interstitial H near the interface of SiO2 on Si(001) under 1.5% biaxial tension, 5.5 Å into the amorphous SiO2 from interface 1, bonded to 1 O at charge +1, bonded to 1 Si at charge -1; HSE (remark: one site in one model; shallow levels aren't counted); ground-state charge state in the p-type limit (EF at the Si VBM) 1 e; equilibrium charge state at EF = EC in Si -1 e
O vacancy near the interface of HfO2/SiO2 on Si(001), 0.5 Å into the amorphous SiO2 from interface 2, the first interface of SiO2 with HfO2, at a site bonded to 2 Hf + 1 Si; HSE (remark: one site in one model; shallow levels aren't counted; the defect moves or rebonds away from this site); ground-state charge state in the p-type limit (EF at the Si VBM) 2 e; equilibrium charge state at EF = EC in Si 0.00 e
H interstitial close to the Si(001)/Si3N4 interface, d = 8.5 Å into Si from interface 1, 2-fold Si coordination for q = +1, 1-fold for q = -1; r²SCAN (remark: one site in one model; shallow levels aren't counted); ground-state charge state in the p-type limit (EF at the Si VBM) 1 e; equilibrium charge state at EF = EC in Si -1 e